We ran PBEsol on La8Bi2SbAs3Te2 (P-1) and found that its average volume per atom is 31.8 Å3/atom.
We ran PBEsol on the (010) surface of Br4 I2 Rb2 Ti1 (#12) (t_film = 11.2 Å) and found that its electron affinity (EA) is 4.81 eV.